Computed values

r²SCAN predicts that orthorhombic In$_4$YN$_5$ (Pnma) has a formation energy of -0.31 eV per atom.